Simulation summary

Within HSE06, the AuS4V2(110) surface [#44] (15.3 Å thick film) (remark: doubtful: it includes the strain energy of another functional's geometry) is found to have a surface energy of 0.8 J/m².
Within rev-vdW-DF2, the CrRu3(10-10) surface [#194] (11.5 Å thick film) is found to have a density of states within about 0.2 eV of the Fermi level of 1.145 states/eV per atom.
the AgBiSn(100) surface [#107] (8.4 Å thick film) was studied in HSE06, where its density of states within about 0.2 eV of the Fermi level equals 0.428 states/eV per atom.
Within LDA, the Fe2Si2U(100) surface [#139] (7.8 Å thick film) (remark: doubtful) is found to have a work function of 4.6 eV.
Within r2SCAN, Al3MoO12W2 [#12] (remark: doubtful: the cells may differ in a second way, such as a distortion that only some of them made, so their differences needn't come from the stated change) is found to have a density of states within about 0.4 eV of the Fermi level of 0.175 states/eV per atom.
Within LDA, a neutral molybdenum-on-rhodium antisite in IrMo2Rh [#25] (calculated in a cell of 32 atoms) is found to have a density of states within about 0.4 eV of the Fermi level of 0.827 states/eV per atom.
Substitutional aluminum on the molybdenum site in WC-type CMo (substituted fraction x = 1/18) was studied in r2SCAN+SOC, where its density of states within about 0.4 eV of the Fermi level equals 0.305 states/eV per atom.
Within rev-vdW-DF2, a 2D form of NbS2 [#166] (N = 4 layers) is found to have a density of states within about 0.2 eV of the Fermi level of 0.610 states/eV per atom.
the Ga6Ni5(001) surface [#71] (11.9 Å thick film) was studied in SevenNet-0 (machine-learned potential), where its surface energy equals 0.8 J/m².
Fe4NbP4Zr3 [#6] was studied in HSE06, where its volume equals 13 Å³ per atom.
Within PBEsol, BrCs2N3 [#127] is found to have a lowest optical phonon at the zone centre (negative if imaginary) of 40.06 cm⁻¹.
Au8Ba6Pd8PtRu [#3] was studied in PBEsol, where its calculated band gap equals 0.0 eV.
Within HSE06, As4In6PSb [#156] is found to have a calculated gap between filled and empty levels of 0.129 eV.
C2GeInMo4 [#187] was studied in PET-OMat-S (machine-learned potential), where its elastic constant C44 equals 101.2 GPa, its Poisson's ratio (Hill average) equals 0.303, its longitudinal speed of sound in a polycrystal equals 5.697 km/s, its transverse speed of sound in a polycrystal equals 3.031 km/s and its elastic Debye temperature equals 417.4 K.
the FeIr2Rh(100) surface [#139] (5.7 Å thick film) was studied in PBEsol, where its surface energy equals 3.1 J/m².
Within PBEsol, the (11-20) surface of CaMg5P4 [P-3m1] (6.3 Å film) is found to have an ionization energy of 4.6 eV.